Calculated properties

* PtGeS4 [C2/m, no. 12]: r2SCAN+rVV10 nearest neighbours (Ge–S) 2.38 Å, nearest neighbours (Pt–S) 2.38 Å